Calculated properties

pyridine adsorbed on β-Si3N4(0001) with 6.0 OH and 6.0 NH per nm², coverage 0.67 per nm², intact
functional: r²SCAN+rVV10
remark: the surface is metastable, as it has a lower form
shortest hydrogen bond (O-H···N, from the surface's H to the acceptor): 1.61 Å

otherwise H-covered Ge(001)-2×1, with its top layer of Si, band of the twist of SiH2 bonded to two Ge (one mode per cell) at the reacting site before the step Cl* + H* → HCl(g) (with both atoms from the first of two neighbouring top atoms that aren't dimerised (SiH-Cl and SiH-H); each site atom also has an outer H), slab model with a cell area of 2.6 nm²
functional: r²SCAN+rVV10
remark: not checked against measurements; this method's intensities are noisy on Si and Ge, and weak ones by twofold or more
infrared intensity (per cell, field normal to the surface): 0.0 km/mol

Cu2O(100) slab with 5.6 bridge-bonded OH per nm² (native Cu oxide model), reaction O-[C6H11]* + Hf(NMe2)4 → O-Hf(NMe2)3* + [C6H11]NMe2 (Hf(NMe2)4 = tetrakis(dimethylamido)hafnium) at a full inhibitor layer of 3-hexyne (bound by hexyne + H* → C6H11*; 2.8 per nm²), less one molecule per cell,, in-plane cell area 1.43 nm², pressure of the gas 10 Pa
functional: transition-state theory on optB88-vdW//r²SCAN+rVV10
remark: not checked against measurements; an unconfirmed saddle; with estimated vibrations
log10 of the rate constant of the reaction from the adsorbed state in s⁻¹ (250 °C): -7.6

uncovered (111) face of CoSi2 with a terminal silicon–cobalt–silicon trilayer, O atom (bonded to O, and to Si of the surface; one of 2 alike) of intact adsorbed O2, at a coverage of 0.91/nm²
functional: r²SCAN on r²SCAN+rVV10 geometries
remark: at best metastable, as a reacted form is lower; a bond of the surface opens
Bader charge of O (ground state): -0.81 e
Bader charge of O (with the core hole, counting its charge): -0.57 e
adsorbate's gain of Bader electrons with the core hole (which overstates the charge transfer): 0.75
range of the initial-state O 1s shifts over the like atoms (highest less lowest): 0.11 eV

ZrO2:Zn (Pca2₁, 3.12% cation-site substitution, 1.56% of O sites vacant for charge balance), at zero stress, single quasirandom Zr31ZnO63 supercell without domain walls, tensor axes: 1 long axis, 3 along P (P = 0 in fluorite)
functional: LDA
remark: not checked against measurements
piezoelectric constant e33: -1.67 C/m²
piezoelectric constant e31: -1.14 C/m²
piezoelectric constant e32: -1.77 C/m²
piezoelectric constant e15: -0.14 C/m²
piezoelectric constant e24: 0.74 C/m²

gas-phase reaction TaCl4(OPh) → TaCl4 + OPh
functional: PBE0-D3(BJ)
Ta-O distance to the leaving ligand in the reactant: 1.859 Å
total Wiberg-Mayer bond order to the leaving ligand: 1.04
relaxed force constant of the bond that breaks: 423 N/m
Bader charge on the leaving ligand in the reactant: -0.48 e
electronic dissociation energy to unrelaxed fragments: 421 kJ/mol

Nb-for-Zr substitution at the (010)-plane 180° ferroelectric domain wall in o-phase (Pca2_1) ZrO2, Pbca-like wall, tetragonal mode reversed, polar layers in registry, charge state +1, defect at (0, 0, 0) in the nonpolar parent cell, one defect per 54 Å² of wall
functional: r²SCAN+rVV10
remark: not checked against measurements; uncorrected for its images' field, which can attract the wall
binding energy to the wall (positive if they attract): -0.006 eV
size of its energy difference between the two domains: 0.001 eV

gaseous CF2=CFCH=CH2⁻, doublet, anion of: 1,1,2-trifluoro-1,3-butadiene
functional: ωB97X-D3(BJ)
zero-point energy: 1.601 eV

gaseous ZrO(OH)2, name: dihydroxooxozirconium
functional: binary-encounter-Bethe (BEB) theory on Hartree-Fock orbitals with an ωB97M-V threshold
remark: not checked against measurements; Hartree-Fock's electronic state may differ from DFT's
total electron-impact ionization cross section at 100 eV: 9.35 Å²
total electron-impact ionization cross section at 200 eV: 7.96 Å²
total electron-impact ionization cross section at 500 eV: 4.94 Å²
total electron-impact ionization cross section at 1000 eV: 3.06 Å²

isolated system of one neutral titanium atom and one neutral strontium atom, lowest-energy state found, zero impact parameter, as a function of c.m. collision energy
functional: scalar-relativistic LDA
remark: not checked against measurements
distance of closest approach (at 1000 eV): 0.564 Å
distance of closest approach (at 3000 eV): 0.3885 Å

gas-phase reaction Al(CH3CH(CH2)CH3)2F → AlF + CH3CH(CH3)CH2CH2CH(CH3)CH3
functional: ωB97M-V//PBE0-D3(BJ)
remark: not checked against measurements
reaction enthalpy at 298 K: 73.4 kJ/mol

gas-phase reaction SiH3(nBu) → SiH2 + butane
functional: transition-state theory on ωB97M(2)//PBE0-D3(BJ)
remark: not checked against measurements
log10 of the high-pressure rate constant in s⁻¹ (200 °C): -19.4
log10 of the high-pressure rate constant in s⁻¹ (300 °C): -13.6
log10 of the high-pressure rate constant in s⁻¹ (400 °C): -9.5

a-In–Ga–Zn–O with cation ratio In:Ga:Zn = 3:1:2, O atom (bonded to 2 In and 1 Zn; to 1 In, 1 Ga and 1 Zn without the defect; 2.08 Å from the defect) at interstitial H (charge -1; as a hydroxyl; nearest metals Ga at 2.3 Å, In at 2.7 Å, In at 2.7 Å, Zn at 3.1 Å and In at 3.2 Å)
functional: r2SCAN
remark: such values missed their lab check; a learned potential made the glass; metals trap two of the electrons, and in HSE06 such forms are almost never as stable as charge +1; includes a lasting rearrangement of the glass
quadrupole coupling C_Q of ¹⁷O: 4.43 MHz
field-gradient asymmetry η: 0.41

TiB2 (P6/mmm), Ni dissolved, element-rich limits at μi = μi(pure element) or where a vacancy formation energy reaches zero, other compounds neglected
functional: RPBE on r²SCAN geometries
remark: the same calculation in r2SCAN missed its lab check; may not be converged with the cell's size; this route is in doubt
equilibrium activation energy of diffusion by Ti vacancies, from its most stable site (Ti-rich): 12.34 eV
equilibrium activation energy of diffusion by Ti vacancies, from its most stable site (B-rich): 6.27 eV

Mo((CH3)3CNH)(NH) adsorbed on Mo/N-terminated β-Mo2N(001)
functional: RPBE//rev-vdW-DF2
remark: the same calculation in rev-vdW-DF2 missed its lab check
formation energy (against Mo(s), CH4(g), NH3(g) and H2(g)): 3.71 eV

clean 2×1 Si(001) with all top-layer sites occupied by antimony, neutral Ga atom on Si's site, 2.36 nm² simulation cell
functional: r²SCAN+rVV10
mean length of the Ga atom's bonds to the host (in the second atomic layer): 2.54 Å
mean length of the Ga atom's bonds to the host (in the third atomic layer (between the dimer rows)): 2.42 Å
mean length of the Ga atom's bonds to the host (in the fourth atomic layer (between the dimer rows)): 2.41 Å
mean length of the Ga atom's bonds to the host (in the fourth atomic layer (under a dimer row)): 2.37 Å
mean length of the Ga atom's bonds to the host (in the sixth atomic layer): 2.38 Å
mean length of the Ga atom's bonds to the host (in the ninth atomic layer): 2.38 Å